Calculated properties

Compound & Space group & Case & Theory & Net moment [μB per atom] \\
\hline
tetragonal Fe4 Mg1 Sn6(001) surface & I-42m & 9.5 Å film & r²SCAN+rVV10 & 0.95 \\